Computed values

[LDA] Ir2NbVO8 [Pmmm], F_O defect (next to 1 Ir and 2 Nb), 1 in 16: D(E) averaged from about 0.4 eV below to about 0.4 eV above EF = 0.472 states/eV per atom, total magnetic moment per cell = 0.000 Bohr magnetons, maximum site-projected spin moment = 0.001 Bohr magnetons
[vdW-DF-C09] IrPtGeSi [Pm], Zn_Pt defect (10-fold site), under -1.5% of biaxial strain in the (001) plane (on the ordered crystal's own axes), 25% Zn: D(E) averaged from about 0.4 eV below to about 0.4 eV above EF = 0.285 states/eV per atom